{"formula": "KNp2Te6", "sg": "Immm", "xc": "HSE06 hybrid DFT", "maximum site-projected spin moment [Bohr magnetons]": 3.183}
{"formula": "ScNiO3", "sg": "Pnma", "xc": "GGA-PBEsol", "maximum site-projected spin moment [Bohr magnetons]": 0.696}
{"formula": "La2CoO4", "sg": "Cmce", "case": "collinear AFM, moments changing sign from one (001) plane to the next", "xc": "HSE06 hybrid DFT", "maximum site-projected spin moment [Bohr magnetons]": 0.925, "experiment": "La2CoO4 (Cmce): ordered moment = 2.9 μB (for Co)"}
{"formula": "RbCoF3", "sg": "P-3m1", "xc": "r2SCAN meta-GGA", "maximum site-projected spin moment [Bohr magnetons]": 2.800, "experiment": "RbCoF3 (phase not stated): ordered moment = 3 μB (for Co, 4.2 K)"}